DFT results

When the reaction BCl3 → BCl2* + Cl* (opening one of the surface's Si-Si bonds) on dimerized Si(100)-(2×1) surface saturated with one Cl atom per dimer atom (1.18 nm² periodic slab model) is calculated with rev-vdW-DF2//r2SCAN+rVV10 (remark: not checked against measurements), the reaction energy from the separated reactants to the adsorbed products is 1.62 eV.